DFT results

Nb5Si3 (P63/mcm), tungsten-for-silicon substitution, W doping level: 8.33% / r²SCAN-L / density of states N(E) averaged over approximately E_F ± 0.4 eV 0.664 states/eV per atom
TiCu2Al (Fm-3m), Hg substituting for Al, 1 in 8 / r²SCAN-L / density of states N(E) averaged over approximately E_F ± 0.4 eV 0.432 states/eV per atom